r²SCAN gives Cs2NaScH6 (Fm-3m) a mean atomic volume of 18.2 A^3/atom. r²SCAN predicts that the In-Ga-Bi compound In14GaBi (P4/mmm, tetragonal) has a theoretical E_g^SOC of 0.00 eV. r²SCAN+rVV10 gives the lanthanum aluminum carbide La3AlC3 (Pmma, orthorhombic) an elastic constant C11 of 89.0 GPa, an elastic constant C12 of 47.4 GPa, an elastic constant C13 of 45.9 GPa, an elastic constant C22 of 108 GPa, an elastic constant C23 of 43.2 GPa and an elastic constant C33 of 126 GPa. r²SCAN gives the Ca-Sc-Ga compound CaScGa2 (P4/mmm, tetragonal) an imaginary part of the interband dielectric function at 0.5 eV of 22, an imaginary part of the interband dielectric function at 0.75 eV of 30, an imaginary part of the interband dielectric function at 1 eV of 21, an imaginary part of the interband dielectric function at 1.25 eV of 20, an imaginary part of the interband dielectric function at 1.5 eV of 22 and an imaginary part of the interband dielectric function at 2 eV of 25. r²SCAN gives the Sc-Mg-Rh compound Sc2Mg2Rh (I4/mmm, tetragonal) an average Bader volume of Sc of 13.3 Å³, an average Bader volume of Mg of 23.8 Å³ and an average Bader volume of Rh of 28.5 Å³. r²SCAN+rVV10 predicts that the potassium gold protactinium telluride KAuPaTe4 (P21/m, monoclinic) has an unscreened plasma frequency of 1.89 eV, a Fermi velocity v_F (rms) of 4.53 ×10⁵ m/s, a product of electrical resistivity ρ and carrier mean free path λ of 66.9 ×10⁻¹⁶ Ω m², a minimum plasma frequency of 0.07 eV, a largest intraband plasma frequency of 3.26 eV and a resistivity–mean free path product along the best axis of 22.6 ×10⁻¹⁶ Ω m². r²SCAN gives La2Si3O9 (C2/m, monoclinic) a K/μ of 2.03, a longitudinal speed of sound of 7.24 km s⁻¹, a speed of sound (transverse waves) of 3.95 km s⁻¹, a mean sound speed of 4.40 km s⁻¹, a Debye temperature T_D of 586 K and a κ_min of 1.7 W/m-K. r²SCAN+U gives FeBa2Ge2O7 (P-421m, tetragonal) an average on-site plus induced spin moment μ_s per Fe of 4 μB. r²SCAN predicts that the Mg-Ag-Ga compound MgAg8Ga2 (C2/m, monoclinic) has a density of states at the Fermi level of 0.24 per eV per atom. r²SCAN+U gives Ca3LaTi4O12 (Pm) an elastic constant C11 of 317 GPa, an elastic constant C12 of 123 GPa, an elastic constant C13 of 133 GPa, an elastic constant C22 of 314 GPa, an elastic constant C23 of 121 GPa and an elastic constant C33 of 306 GPa. r²SCAN shifted to the HSE06 gap gives EuNaPO4 (Cmcm, orthorhombic) a long-wavelength limit of the optical refractive index n_∞ of 1.68, an optical permittivity ε_opt of 2.82, a refractive index n (λ = 589 nm) of 1.73, a birefringence in the long-wavelength limit of 0.094, a birefringence value (Δn) at λ = 589 nm of 0.155 and an E_onset (direct absorption, α = 1/μm) of 2.87 eV. r²SCAN+U predicts that CoCO3 (R-3c) has an electric field gradient V_zz at O of 12.0 ×10²¹ V/m², an EFG asymmetry (O) of 0.99, an O quadrupolar coupling magnitude of 7.45 MHz and a frequency of the uppermost O NQR line of 1.98 MHz.